LAK ΔSCF on r2SCAN geometries predicts that a Zn atom (neighbours O at 1.94, 1.99 and 2.02 Å; H at 1.65 Å; nearest metal Zn at 2.92 Å; 1.65 Å from the defect) at interstitial H (charge -1; as H on metal; nearest metals Zn at 1.7 Å, Zn at 1.7 Å, Ga at 3.3 Å, Zn at 3.5 Å and In at 3.7 Å) in a-InGaZnO4 at a low density of 5.53 g/cm³ (remark: not checked against measurements; a learned potential made the glass; usually not the lowest form at this charge; without the cell's charged background, about 0.2 eV higher per unit of positive charge) has a Zn 2p core-level shift (CLS) from the mean Zn binding energy in the pristine film of -0.33 eV.
r2SCAN ΔSCF predicts that a Zn atom (neighbours O at 1.92 and 1.93 Å; H at 1.64 and 1.65 Å; nearest metal In at 2.85 Å; 1.54 Å from the defect) at an O vacancy holding two H (charge 0; as two H on metals; the missing O was bonded to 1 In, 1 Ga and 1 Zn; nearest metals Zn at 1.5 Å, Ga at 2.0 Å, In at 2.2 Å, Ga at 2.8 Å and Zn at 3.7 Å) in amorphous multicomponent oxide with In, Ga and Zn cations in a mole ratio of 2:1:1 (remark: not checked against measurements; a learned potential made the glass) has a Zn 2p core-level shift (CLS) from the mean Zn binding energy in the pristine film of 0.38 eV.